Simulation summary

PtNi<sub>6</sub>CuAl<sub>8</sub> (Pmmm, No. 47) / LDA / cell length a 2.875 Å / unit-cell parameter b 5.673 Å / unit cell dimension c 11.68 Å / density 7.207 g/cm³ / mean NN distance 2.470 Å